First-principles data

crystal	symmetry	method	ΔHf [eV per atom]
Ga5BaSi3	P4mm	r2SCAN	-0.12